Simulation summary

| formula | case | theory | remark | isotropic hyperfine coupling to arsenic-75 [MHz] | axial hyperfine interaction parameter b for ⁷⁵As (where A∥ = a + 2b) [MHz] |
|---|---|---|---|---|---|
| zincblende GaAs | defect pair of the H interstitial and an O-on-As substitution (H_i–O_As), charge +1, spin 1/2, about Cs symmetry, nucleus: As with 4 Ga at 2.43 to 2.45 Å, 2.43 Å from the atom with the most spin, mean of 2 alike | r²SCAN on HSE06 geometries | this charge is never the stable one; the isotropic part lacks core polarization; in a test radical the isotropic part was over 25% off the all-electron value | 50.2 | 17.3 |